Co4NiAl5 [P4/mmm] | EAM (force field) | bulk modulus B: 124 GPa
Mn<sub>2</sub>Ge [P6<sub>3</sub>/mmc], +2.25% (0001) biaxial strain | DFT (PBEsol) | V/N: 12.6 A^3/atom